Q: What does r2SCAN meta-GGA give for a CsLaTe<sub>2</sub>(11-20) slab (space group R3m) (thickness t = 7.0 Å)?
A: The VBM depth below vacuum is 4.1 eV.

Q: What does vdW-DF-C09 give for a MnPd<sub>4</sub>(0 0 1) slab (space group I4/m) (thickness t = 5.9 Å) (remark: not the ground state)?
A: The net spin moment is 1.0 μB per atom.

Q: What does r2SCAN meta-GGA give for an Y<sub>3</sub>GeTe<sub>2</sub>(0 1 0) slab (space group C2/m) (thickness t = 6.3 Å)?
A: The mean nearest-neighbour (NN) spacing is 2.946 Å, the height difference between the highest and lowest nuclei in the film is 4.368 Å and the shortest interatomic distance is 2.846 Å.

Task: estimate the DFT-LDA result for an YCuSi(11-20) slab (space group P6<sub>3</sub>/mmc) (thickness t = 6.1 Å).
Answer: density of states within about 0.2 eV of the Fermi energy 0.865 states/eV per atom

Task: estimate the MS1 result for a sheet of MnNi<sub>2</sub>S<sub>6</sub> (space group C2/m) (1-layer slab).
Answer: VBM depth below vacuum 5.9 eV

Q: What does r2SCAN+D3(BJ) give for a V<sub>As</sub><sup>0</sup> center (site 1 of 3) in InAl<sub>5</sub>N<sub>3</sub>As<sub>3</sub> (space group Cm) (36-atom cell, chemical potentials of the pure elements) (remark: doubtful: it includes the strain energy of another functional's geometry)?
A: The defect formation energy is 2.3 eV.

Task: estimate the HSE06+D3 result for a sheet of GaSF (space group Pnnm) (2 monolayers).
Answer: E<sub>vac</sub> − E<sub>CBM</sub> 4.5 eV

Q: What does DD-RSH-CAM give for KZrF5 (space group Immm)?
A: The calculated largest energy gap near the Fermi level is 13.67 eV and the calculated HOMO-LUMO gap is 13.67 eV.

Task: estimate the HSE06 hybrid DFT result for a BaMgS<sub>2</sub>(0 0 1) slab (space group Pnma) (thickness t = 6.9 Å).
Answer: E<sub>surf</sub> 0.5 J/m^2

Q: What does DFT (PBEsol) give for tetragonal ErIr2Si2(100) (space group I4/mmm) (slab thickness = 4.0 Å)?
A: The net spin moment is 0.5 μB per atom.

Q: What does DFT (PBEsol) give for a Ca<sub>2</sub>Au<sub>2</sub>Al(1 0 0) slab (space group C2/c) (thickness t = 4.9 Å)?
A: The E<sub>surf</sub> is 0.8 J/m^2.

Task: estimate the DFT (PBEsol) result for HgInPSe (space group R3m).
Answer: formation energy -0.2 eV per atom

Q: What does HSE06 hybrid DFT give for a CaMgAuAl(1 0 0) slab (space group C2/m) (thickness t = 10.3 Å) (remark: doubtful: it includes the strain energy of another functional's geometry)?
A: The E<sub>surf</sub> is 0.7 J/m^2.

Task: estimate the HSE12s result for a Ta<sub>2</sub>Mo<sub>3</sub>(1 0 1) slab (space group P4/mmm) (thickness t = 12.5 Å).
Answer: calculated band gap E<sub>g</sub> 0.0 eV

Task: estimate the HSE06 hybrid DFT result for a Sc<sub>2</sub>CrC<sub>2</sub>(0 0 1) slab (space group C2/m) (thickness t = 11.0 Å) (remark: doubtful: it includes the strain energy of another functional's geometry).
Answer: E<sub>surf</sub> 2.2 J/m^2

Q: What does SevenNet-0 (machine-learned potential) give for Ca6Cu2PdAu3 (space group Cmmm)?
A: The bulk modulus is 47 GPa.